DFT results

At the HSE06 level, BaCdO2 (space group Pnma) shows a calculated least direct gap of 2.37 eV and a calculated band gap with spin-orbit coupling of 2.26 eV.

At the the study of a defect (r2SCAN, against HSE06's band edges) level, the nickel interstitial (Ni_i) in Hf2Lu2O7 (space group C2/m) shows a defect's formation energy in mid-gap, under the growth that favours it of 1.59 eV and an interstitial's formation energy in mid-gap, from its element of 1.59 eV.

Experimentally, BHf (cubic B1, Fm-3m) has a density of 12.8 g/cm³ (theoretical, from lattice). According to r2SCAN, BHf (space group Cmcm) (nonmagnetic calculation) has a density of 12.18 g/cm³, a cohesive energy of 7.05 eV/atom and a states at Fermi level of 0.393 per eV per atom.

According to r2SCAN, BiO3Sc (space group R3c) (remark: with spin-orbit coupling) has an energy above competing phases of 32 meV/atom.

According to r2SCAN+rVV10, Sr5As2P6 (space group C2/m) has a density of 3.78 g/cm³, an energy above competing phases of 14 meV/atom and a cohesive energy of 3.92 eV/atom.

At the r2SCANh level, the neutral oxygen vacancy (V_O) in tetragonal BaMoO4 shows a change of the net moment by a vacancy of 0.00 μB.

At the r2SCAN level, Cu6Sn5 (space group C2/c) shows a net magnetic moment of 0.0 μB/atom.

According to r2SCAN+U, Mg3MnNi3O8 (space group C2/m) has a volume of 10 Å³/atom.

According to a search for hops corrected in HSE06 (with a learned potential, which alone relaxed some or all structures), Hg2NiTeO6 (space group R-3) (remark: here with no correction for the supercell's size) has a migration barrier for O by vacancies along the easiest path, by HSE06 of 1.52 eV.

At the r2SCAN level, an isolated W impurity in FeMo4Ta5 (space group P4/mmm) shows a heat of solution of W of -0.12 eV, a heat of solution of W at saturation of 0.03 eV and a change of volume by one atom of W of 0.3 Å³.

According to r2SCAN, L10 FeNi (space group P4/mmm) has a root-mean-square Fermi velocity of 6.20 10⁵ m/s, a plasma frequency along a of 7.52 eV, a plasma frequency along b of 7.52 eV and a plasma frequency along c of 7.18 eV.

At the r2SCAN level, Ti5Cu (space group Cmmm) shows a formation energy of 0.0 eV/atom.